Simulation summary

amorphous indium-gallium oxide (1:5 In:Ga), Ga atom (bonded to 4 O; 3.97 Å from the defect) at an O vacancy (charge 0; the missing O was bonded to 2 In and 2 Ga; nearest metals Ga at 1.0 Å, Ga at 2.2 Å, In at 2.2 Å, In at 2.8 Å and Ga at 3.2 Å) | r2SCAN (remark: not checked against measurements; a learned potential made the glass; with the core hole its sign may differ) | Ga 1s BE shift (initial state only) vs. mean Ga BE of the defect-free film 0.38 eV | change in the atom's initial-state Ga 1s binding energy on introducing the defect -0.10 eV
MoSi2 (I4/mmm), Mo randomly substituted for Si, defect site fraction 12.2/100 overall, 18% on Si sites, spin-polarized with FM initial guess | PBEsol (remark: a cell changed shape, which a film might not allow; relaxed without spin) | typical Mo–Mo NN distance 2.66 Å | typical shortest Mo–Si distance for each Mo atom 2.55 Å | typical Si–Si NN distance 2.61 Å